crystal & system & theory & remark & result \\
\hline
InP & point defect Sb$_{In}$, charge state +2 & r2SCAN meta-GGA & such values missed their lab check, which had only other elements; one k-point can split like atoms by about 0.3 eV & initial-state chemical shift of the P 2p binding energy with respect to the defect-free host, averaged over 4 atoms located 2.5 Å from the center of the defect 1.24 eV; initial-state chemical shift of the In 3d binding energy with respect to the defect-free host, averaged over 11 atoms located 4.2 Å from the center of the defect 0.58 eV \\
GaP & point defect P$_{i}$, charge state -1 & r2SCAN meta-GGA & such values missed their lab check, which had only other elements & initial-state chemical shift of the P 2p binding energy with respect to the defect-free host, averaged over 2 atoms located 1.1 Å from the center of the defect -1.31 eV; initial-state chemical shift of the Ga 2p binding energy with respect to the defect-free host, averaged over 2 atoms located 2.5 Å from the center of the defect -0.70 eV; initial-state chemical shift of the Ga 2p binding energy with respect to the defect-free host, averaged over 2 atoms located 2.8 Å from the center of the defect -0.80 eV; initial-state chemical shift of the P 2p binding energy with respect to the defect-free host, averaged over 2 atoms located 3.6 Å from the center of the defect -0.23 eV; initial-state chemical shift of the P 2p binding energy with respect to the defect-free host, averaged over 2 atoms located 3.9 Å from the center of the defect -0.46 eV; initial-state chemical shift of the P 2p binding energy with respect to the defect-free host, averaged over 2 atoms located 4.0 Å from the center of the defect -0.38 eV \\